Simulation summary

When Ti₆CBi₂(101) [I4/mmm] (19.4 Å thick film) is calculated with SOGGA (remark: doubtful: the average over energy may be far from the value at the Fermi level itself, and can even change the other way), the density of states within about 0.2 eV of the Fermi level is 1.067 states/eV per atom.

We ran PBEsol on NbCu₂(10-11) [P6/mmm] (10.5 Å thick film) and found that its density of states within about 0.2 eV of the Fermi level is 0.483 states/eV per atom.

We ran r2SCAN+SOC on Au₆AgSn₈(11-20) [R-3] (8.1 Å thick film) (remark: doubtful) and found that its density of states within about 0.2 eV of the Fermi level is 0.366 states/eV per atom.

We ran vdW-DF3-opt2 on a slab cut parallel to the (100) plane of WPd₃ (thickness ≈ 9 Å, indexed as {0001} in the underlying hexagonal cell) and found that its density of states within about 0.2 eV of the Fermi level is 0.837 states/eV per atom.

When Ru₂CoNiGe₄(010) [Cm] (9.3 Å thick film) is calculated with HSE06, the density of states within about 0.2 eV of the Fermi level is 0.290 states/eV per atom.

When CrRu₃(100) [Pmmn] (8.4 Å thick film) is calculated with HSE06, the density of states within about 0.2 eV of the Fermi level is 0.673 states/eV per atom.

When Co₂Ni₃Cu₂(100) [I4mm] (6.1 Å thick film) is calculated with r2SCAN, the density of states within about 0.2 eV of the Fermi level is 0.759 states/eV per atom, the spin polarisation near the Fermi level is -58.78 % and the largest spin moment on one atom is 2.115 μB.

When the (110) surface of Ni2GaSi [P4/mmm] (5.9 Å film) is calculated with PBEsol, the density of states within about 0.2 eV of the Fermi level is 0.453 states/eV per atom.

We ran LDA on a slab cut parallel to the (010) plane of ordered GaP₀.₅Sb₀.₅ (film thickness ca. 7 Å, Miller–Bravais indices {11-20} in the underlying hexagonal lattice) (remark: doubtful) and found that its density of states within about 0.2 eV of the Fermi level is 0.374 states/eV per atom.

We ran HISS on Fr₂WOCl₅(100) [I4mm] (3.6 Å thick film) and found that its density of states within about 0.2 eV of the Fermi level is 0.550 states/eV per atom.

When Hf₄CN₃ [P-3m1] is calculated with rev-vdW-DF2, the density of states within about 0.2 eV of the Fermi level is 0.239 states/eV per atom.

When the (110) surface of ScPd2Pb [Fm-3m] (4.7 Å film) is calculated with r2SCAN+rVV10, the density of states within about 0.2 eV of the Fermi level is 0.573 states/eV per atom.